Simulation summary

r2SCAN-L run on CH3Br in Cmc2_1 (remark: doubtful) finished: harmonic average of the effective mass of holes over crystal directions = 2.994 m0
rVV10 run on Br in Pbcm finished: harmonic average of the effective mass of holes over crystal directions = 1.950 m0
DFT-r2SCAN run on Na2UO4 in Pbam, [010], [100] shear strain component = +4.5% finished: harmonic average of the effective mass of holes over crystal directions = 3.345 m0, E_strain = 2.617 meV atom⁻¹, stress in shear = 1.347 GPa
DFT-r2SCAN run on Rb2Ga2As2O in C2/m (remark: doubtful) finished: harmonic average of the effective mass of holes over crystal directions = 0.404 m0
TASK run on La2TaNbO8 in C2, (100) plane strained biaxially by +0.8% (remark: doubtful) finished: harmonic average of the effective mass of holes over crystal directions = 1.856 m0
mBJ run on AgAlTe2 in I-42d, -3% biaxial strain in the (100) plane finished: harmonic average of the effective mass of holes over crystal directions = 0.453 m0
PBEsol+D3 run on InSnO3 in P-31m finished: harmonic average of the effective mass of holes over crystal directions = 0.803 m0
r2SCAN+D4 run on C28H12F4N4O2S2 in P-1 (remark: doubtful) finished: harmonic average of the effective mass of holes over crystal directions = 1.656 m0
DFT-PBEsol run on Al2TaNbO8 in P2 (remark: doubtful) finished: harmonic average of the effective mass of holes over crystal directions = 1.549 m0
rVV10 run on C6H11NSe5 in P1, at 4 GPa (remark: doubtful) finished: harmonic average of the effective mass of holes over crystal directions = 1.905 m0
WC run on In2CS in I-42d, +4.5% uniaxial strain along [110] finished: harmonic average of the effective mass of holes over crystal directions = 0.133 m0, E_strain = 11.47 meV atom⁻¹, stress along the uniaxial loading direction (positive for tension) = 3.976 GPa
DFT-r2SCAN run on GaAl6NAs6 in Cm finished: harmonic average of the effective mass of holes over crystal directions = 0.371 m0
TASK run on Pb2Sn2STe3 in Pmmm (remark: doubtful) finished: harmonic average of the effective mass of holes over crystal directions = 0.065 m0
MS1 run on TlHgF3 in Pm-3m (remark: doubtful) finished: harmonic average of the effective mass of holes over crystal directions = 0.830 m0
TASK run on C6H8O4 in P1 (remark: doubtful) finished: harmonic average of the effective mass of holes over crystal directions = 5.225 m0
DFT-r2SCAN run on NaCd2InS4 in I-42m finished: harmonic average of the effective mass of holes over crystal directions = 0.529 m0
optB88-vdW run on C22H25Br2NO2S2Ge in P-1 finished: harmonic average of the effective mass of holes over crystal directions = 3.250 m0
r2SCAN+D3(BJ) run on N in P-1, [010] axis strained uniaxially by -0.75% (remark: doubtful) finished: harmonic average of the effective mass of holes over crystal directions = 5.173 m0
DFT-PBEsol run on Ir4Sb4TeS3 in R3, on the lattice of Ir4Bi4TeS3 finished: harmonic average of the effective mass of holes over crystal directions = 0.441 m0, median optical transition energy = 3.093 eV
SCAN run on YSc2AlN4 in C2/m, (010) plane strained biaxially by +2% finished: harmonic average of the effective mass of holes over crystal directions = 0.416 m0
DFT-r2SCAN run on Sr6SnO8 in Fm-3m finished: harmonic average of the effective mass of holes over crystal directions = 1.306 m0, G_VRH = 55.66 GPa, Young's modulus (Voigt–Reuss–Hill average) = 139.1 GPa, elastic modulus C11 = 176.0 GPa, elastic modulus C12 = 50.89 GPa
vdW-DF-C09 run on CsYHgSe3 in Cmcm, [010] axis strained uniaxially by +0.75% finished: harmonic average of the effective mass of holes over crystal directions = 0.439 m0
DFT-r2SCAN run on Mg2Cd4Se2S3Te in Cm, [100], [010] shear strain component = +1.8% finished: harmonic average of the effective mass of holes over crystal directions = 0.463 m0, E_strain = 0.533 meV atom⁻¹, stress in shear = 0.347 GPa
mTASK run on GeBiTe3 in P-31m finished: harmonic average of the effective mass of holes over crystal directions = 0.457 m0
DFT-PBEsol run on Sc3Y2Ga2N7 in R3m, under an applied pressure of 3 GPa finished: harmonic average of the effective mass of holes over crystal directions = 0.562 m0
SCAN+rVV10 run on SnY4S7 in P-3m1 finished: harmonic average of the effective mass of holes over crystal directions = 1.319 m0
DFT-PBEsol run on CaPb2Te3 in Immm, [010] axis strained uniaxially by -0.5% finished: harmonic average of the effective mass of holes over crystal directions = 0.148 m0, E_strain = 0.342 meV atom⁻¹, stress along the uniaxial loading direction (positive for tension) = -0.597 GPa
rVV10 run on CH7Al3O in P-1 finished: harmonic average of the effective mass of holes over crystal directions = 1.188 m0
DFT (LDA) run on Ca2PbCl6 in P-31c finished: harmonic average of the effective mass of holes over crystal directions = 5.403 m0
DFT-r2SCAN run on Bi2TeO6 in Aea2 finished: harmonic average of the effective mass of holes over crystal directions = 2.863 m0
DFT-PBEsol run on Na2InAlTe4 in I-4 finished: harmonic average of the effective mass of holes over crystal directions = 0.443 m0, G_VRH = 5.45 GPa, Young's modulus (Voigt–Reuss–Hill average) = 14.97 GPa, elastic modulus C11 = 41.60 GPa, elastic modulus C12 = 20.12 GPa
DFT (LDA) run on Ba2Ga2O5 in Ima2, with the lattice vectors of Ba2In2O5 (remark: doubtful) finished: harmonic average of the effective mass of holes over crystal directions = 2.162 m0